{"formula": "4H-SiC", "sg": "P63mc", "case": "F on C's site next to interstitial N, 4H polytype, charge +1, spin 1/2, on the hexagonal site of C, about Cs symmetry, nucleus: C with 4 Si at 1.87 to 1.90 Å, 2.53 Å from the atom with the most spin", "xc": "PBEsol on HSE06 geometries", "remark": "a lower, rearranged state exists", "isotropic ¹³C hyperfine coupling a [MHz]": 25.2, "axial ¹³C hyperfine coupling b (A∥ = a + 2b) [MHz]": 10.2, "net spin on the atom (in its Voronoi cell) [electrons]": 0.095}